First-principles data

## AlAs6In5 in P31m, (10-10) facet, slab thickness = 12.7 Å
r2SCAN results
electron affinity: 4.00 eV

## Ag2SiSe3 in P21/c, (010) surface, 6.9 Å film
HSE06 results
electron affinity: 3.65 eV

## InSSb in C2/m, two-dimensional (2D) nanosheet, N = 4 layers
HSE06+D3 results
electron affinity: 3.64 eV

## GeO, sheet
OFR2 results
electron affinity: 2.90 eV

## scandium(III) telluride in Fddd, (100) facet, slab thickness = 8.1 Å
r2SCAN results
electron affinity: 4.37 eV

## L-FMg2N, (110) facet, slab thickness = 8.9 Å
PBEsol results
electron affinity: 3.34 eV

## BaBiBO4 in C2/m, (110) surface, 9.5 Å film
r2SCAN+D3(BJ)-ATM results
electron affinity: 2.57 eV

## aluminum oxide in P2_1/c, (010) facet, slab thickness = 12.0 Å
rVV10 results
electron affinity: 4.15 eV
measured: Al2O3 (amorphous): electron affinity = 3 eV